{"compound": "SrSc₄Zn₅", "space_group": "P4/mmm", "method": "r2SCAN meta-GGA", "D(E) averaged from about 0.2 eV below to about 0.2 eV above EF [states/eV per atom]": 0.704}
{"compound": "Mn₂Pd₃AgAu₅", "space_group": "Cm", "method": "DFT (PBEsol)", "formation energy from the elements [eV atom⁻¹]": -0.1}
{"compound": "TiNi₇", "space_group": "P6̄m2", "system": "neutral nickel-site vacancy (site 2 of 3), 24-atom cell, Ni-rich", "method": "PET-OMat-S (machine-learned potential)", "energy of formation [eV]": 1.5}
{"compound": "Na₂Li₂NpO₅", "space_group": "Cm", "method": "HISS", "remark": "doubtful", "directionally averaged hole effective mass (harmonic mean) [m_e]": 2.470}
{"compound": "silica", "space_group": "P1", "method": "DFT (PBEsol)", "remark": "doubtful", "directionally averaged hole effective mass (harmonic mean) [m_e]": 4.645}
{"compound": "BaNb2O6", "space_group": "C2/m", "system": "(010) surface, 7.8 Å film", "method": "DFT (PBEsol)", "valence band maximum below the vacuum level [eV]": 6.2}
{"compound": "Ti₄VGa₃", "space_group": "I4/mcm", "method": "DFT (PBEsol)", "net magnetic moment μ [μB/atom]": 0.2}
{"compound": "BaMgAg", "space_group": "P4/nmm", "system": "(100)-oriented surface, 9.4 Å film", "method": "HSE12s", "theoretical band gap Eg [eV]": 0.0}
{"compound": "Rb₂LiCrI₆", "system": "(101̄0) surface slab, about 14 Å thick (on the ordered crystal's own axes)", "method": "DFT (PBEsol)", "largest single-site spin moment (m_max) [μB]": 3.030}
{"compound": "ScPdNiGa", "space_group": "F-43m", "system": "(110) surface, 4.3 Å film", "method": "HSE06 hybrid DFT", "remark": "doubtful: it includes the strain energy of another functional's geometry", "surface energy [J/m^2]": 1.2}
{"compound": "La3Rh2NiSn3", "space_group": "P-62m", "system": "(10-10) surface, 19.4 Å film", "method": "vdW-DF3-opt2", "remark": "doubtful: it includes the strain energy of another functional's geometry", "surface energy [J/m^2]": 1.3}
{"compound": "Ta₂Ti₃C₅", "space_group": "Immm", "system": "(010)-oriented surface, 8.7 Å film", "method": "MS0", "vacuum work function [eV]": 3.7}